## BaSb (Fm-3m)
vdW-DF-cx results
density of states within about 0.2 eV of the Fermi level: 1.432 states/eV per atom
mean Fermi velocity: 4.008 10⁵ m/s
energy relative to the P-62m structure: 258.5 meV/atom

## YIrAl (P-62m)
optPBE-vdW results
density of states within about 0.2 eV of the Fermi level: 0.725 states/eV per atom

## gamma-TiAl, +1.5% shear, axes [110] and [001]
HSE03 results
density of states within about 0.2 eV of the Fermi level: 0.610 states/eV per atom
mean Fermi velocity: 5.002 10⁵ m/s
energy relative to the unstrained cell: 1.432 meV/atom
shear stress: 1.894 GPa

## GeP (R-3m), lattice fixed to that of SiP
r2SCAN+rVV10 results
density of states within about 0.2 eV of the Fermi level: 0.036 states/eV per atom

## TiPt$_{3}$ (Pmmn), lattice fixed to that of TiAu$_{3}$
GGA-PBEsol results
remark: doubtful: the average over energy may be far from the value at the Fermi level itself, and can even change the other way
density of states within about 0.2 eV of the Fermi level: 0.536 states/eV per atom

## MgTi$_{3}$Ru$_{4}$ (R-3m)
WC results
density of states within about 0.2 eV of the Fermi level: 0.680 states/eV per atom

## Pt$_{7}$Ge (Fm-3m), ε_[110] = -2%, uniaxial
r²SCAN results
density of states within about 0.2 eV of the Fermi level: 1.027 states/eV per atom
energy relative to the unstrained cell: 3.012 meV/atom
uniaxial stress, positive in tension: -3.817 GPa

## Y2TiIrSi2 (P-4m2)
revTPSS results
density of states within about 0.2 eV of the Fermi level: 0.847 states/eV per atom
spin polarisation near the Fermi level: -1.50 %
largest spin moment on one atom: 0.224 μB

## TaAl$_{6}$ (C2/m)
r²SCAN results
density of states within about 0.2 eV of the Fermi level: 0.442 states/eV per atom
shear modulus (Hill average): 48.10 GPa
Young's modulus (Hill average): 125.8 GPa
Poisson's ratio (Hill average): 0.307
longitudinal speed of sound in a polycrystal: 5.885 km/s
transverse speed of sound in a polycrystal: 3.103 km/s

## ordered Fe$_{2}$In$_{0.5}$Ga$_{0.5}$N (P-6m2)
GGA-PBEsol results
density of states within about 0.2 eV of the Fermi level: 0.586 states/eV per atom
spin polarisation near the Fermi level: -19.97 %
shear modulus (Hill average): 85.02 GPa
Young's modulus (Hill average): 222.0 GPa
elastic constant C11: 327.1 GPa
elastic constant C12: 145.2 GPa

## Rh5Co (P-3m1)
optPBE-vdW results
density of states within about 0.2 eV of the Fermi level: 1.398 states/eV per atom
spin polarisation near the Fermi level: -8.03 %
largest spin moment on one atom: 1.735 μB

## InTe (Pm-3m), at 3 GPa
DFT-LDA results
density of states within about 0.2 eV of the Fermi level: 0.622 states/eV per atom
mean Fermi velocity: 8.366 10⁵ m/s

## KNp$_{2}$Se$_{6}$ (Immm)
r²SCAN results
density of states within about 0.2 eV of the Fermi level: 0.479 states/eV per atom
spin polarisation near the Fermi level: 99.88 %
largest spin moment on one atom: 3.417 μB

## Sc2PAs (P63/mmc)
DFT-LDA results
density of states within about 0.2 eV of the Fermi level: 0.174 states/eV per atom

## Mn5Si2Al (I4/mmm)
PBEsol+SOC results
density of states within about 0.2 eV of the Fermi level: 1.100 states/eV per atom
largest spin moment on one atom: 1.628 μB
largest orbital moment on one atom, in size: 0.021 μB

## TiSe2 (P63mc)
r2SCAN+rVV10 results
density of states within about 0.2 eV of the Fermi level: 0.265 states/eV per atom
energy relative to the octahedral (1T) structure: 5.84 meV/atom

## Ge7Si2C (R3m)
WC results
density of states within about 0.2 eV of the Fermi level: 0.076 states/eV per atom

## Ta2Ga (I4/mmm), on the lattice of Ta2Cd
WC results
density of states within about 0.2 eV of the Fermi level: 0.962 states/eV per atom
mean Fermi velocity: 3.227 10⁵ m/s

## CuCN2 (R-3m), -3% uniaxial strain along [0001]
GGA-PBEsol results
density of states within about 0.2 eV of the Fermi level: 0.471 states/eV per atom
mean Fermi velocity: 4.020 10⁵ m/s
energy relative to the unstrained cell: 8.261 meV/atom
uniaxial stress, positive in tension: -8.749 GPa

## Ca6AlGaO2 (Fm-3m)
LAK results
density of states within about 0.2 eV of the Fermi level: 0.627 states/eV per atom

## Mn$_{4}$Co$_{3}$Fe (P4/mmm)
GGA-PBEsol results
density of states within about 0.2 eV of the Fermi level: 0.957 states/eV per atom
spin polarisation near the Fermi level: 79.64 %
largest spin moment on one atom: 2.706 μB
magnetocrystalline anisotropy (positive for an easy axis): -0.010 meV/atom
magnetocrystalline anisotropy per volume (positive for an easy axis): -0.142 MJ/m³
orbital moment of the most magnetic element: 0.015 μB

## MgTaO3 (Cmcm)
GGA-PBEsol results
density of states within about 0.2 eV of the Fermi level: 0.141 states/eV per atom

## AuVS2 (R-3m), at 20 GPa
GGA-PBEsol results
density of states within about 0.2 eV of the Fermi level: 0.352 states/eV per atom
mean Fermi velocity: 4.144 10⁵ m/s

## CoNiCu (P4/nmm)
rMGGAC results
remark: doubtful: the run may have ended in a false, metastable or unconverged electronic or spin state
density of states within about 0.2 eV of the Fermi level: 0.678 states/eV per atom
spin polarisation near the Fermi level: -54.79 %
largest spin moment on one atom: 2.025 μB

## MoCu$_{2}$ (I4/mmm)
DFT-LDA results
density of states within about 0.2 eV of the Fermi level: 0.645 states/eV per atom
mean Fermi velocity: 5.268 10⁵ m/s

## Co$_{3}$Ni$_{4}$ (I4/mmm), ε_[001] = +1.6%, uniaxial
r²SCAN results
density of states within about 0.2 eV of the Fermi level: 0.915 states/eV per atom
spin polarisation near the Fermi level: -72.33 %
largest spin moment on one atom: 1.922 μB

## Mn$_{3}$Co$_{5}$Pt$_{2}$ (P3m1)
GGA-PBEsol results
remark: doubtful: the run may have ended in a false, metastable or unconverged electronic or spin state
density of states within about 0.2 eV of the Fermi level: 1.476 states/eV per atom
spin polarisation near the Fermi level: -0.60 %
largest spin moment on one atom: 1.557 μB

## MnCu$_{4}$ZnInGa (P4/mmm)
WC results
density of states within about 0.2 eV of the Fermi level: 0.349 states/eV per atom
spin polarisation near the Fermi level: -21.76 %
largest spin moment on one atom: 3.353 μB

## Pt2PdFe3 (P3m1)
DFT-LDA results
density of states within about 0.2 eV of the Fermi level: 1.174 states/eV per atom
spin polarisation near the Fermi level: -61.19 %
largest spin moment on one atom: 2.863 μB

## LiMgLa2Ru2Si4 (C222)
HSEsol results
density of states within about 0.2 eV of the Fermi level: 0.537 states/eV per atom

## Ta$_{4}$Mo$_{3}$ (C2/m), +0.5% equibiaxial strain in (001)
SOGGA11 results
density of states within about 0.2 eV of the Fermi level: 0.686 states/eV per atom
energy relative to the unstrained cell: 0.768 meV/atom
mean in-plane stress, positive in tension: 1.684 GPa

## TiMnPt$_{2}$ (P4/mmm), lattice fixed to that of ZrMnPt$_{2}$
MS2 results
remark: doubtful
density of states within about 0.2 eV of the Fermi level: 0.678 states/eV per atom
mean Fermi velocity: 3.088 10⁵ m/s
spin polarisation near the Fermi level: -85.28 %
largest spin moment on one atom: 3.448 μB